Q: What does r2SCAN+rVV10 give for Sb(0001) on an AlN(10−10) substrate (remark: this method failed its lab check)?
A: The work of separation is 0.62 J m⁻² and the work of adhesion (limited to the metal's work of cohesion) is 0.60 J m⁻².